Simulation summary

At the r²SCAN on r²SCAN+rVV10 geometries level, an O atom (bonded to C and Ti; one of 3 alike) of intact adsorbed Ti(OMe)4 on amorphous SiO<sub>2</sub> surface with OH at an areal density of 4.1 nm⁻² (coverage 0.69 per nm²) (remark: one small patch, and a learned potential made the glass; the surface is metastable, as it has a lower form) shows a Bader atomic charge q(O) in the electronic ground state of -1.12 e, a net Bader charge of the core-ionized oxygen atom, core-hole charge included of -0.67 e, a Bader electrons gained by the adsorbate upon core-hole creation (overestimates the charge transfer) of 0.12 and a peak-to-peak variation of the initial-state oxygen 1s shift among like atoms of 0.31 eV.